monoclinic HfO2, (Al_Hf–F_i) defect complex, charge -1, spin 1/2, about C1 symmetry, nucleus: O with 1 O at 2.07 Å and 3 Hf at 2.08 to 2.16 Å, 2.07 Å from the atom with the most spin / DD-PBE0 on HSE06 geometries (remark: this charge is never the stable one) / isotropic part of the ¹⁷O hyperfine tensor: -50.2 MHz / anisotropic ¹⁷O hyperfine coupling constant b (A∥ = a + 2b): -60.2 MHz / electric quadrupole interaction constant eQV_zz/h of O-17: -3.98 MHz / local spin population from Voronoi analysis: 0.356 electrons
α-quartz O2Si (P3_221), point defect Na_i, charge 0, spin 1/2, about C1 symmetry, nucleus: O with 2 Si at 1.60 to 1.61 Å, 3.75 Å from the atom with the most spin / r²SCAN on HSE06 geometries (remark: this charge is never the stable one; in a test radical the isotropic part was over 25% off the all-electron value) / isotropic part of the ¹⁷O hyperfine tensor: -13.4 MHz / anisotropic ¹⁷O hyperfine coupling constant b (A∥ = a + 2b): -1.07 MHz
sapphire (Al2O3), point defect N_i, charge 0, spin 1/2, about C1 symmetry, nucleus: O with 4 Al at 1.83 to 2.08 Å, 2.35 Å from the atom with the most spin / r²SCAN on HSE06 geometries (remark: in a test radical the isotropic part was over 25% off the all-electron value) / isotropic part of the ¹⁷O hyperfine tensor: -17.5 MHz / anisotropic ¹⁷O hyperfine coupling constant b (A∥ = a + 2b): -6.02 MHz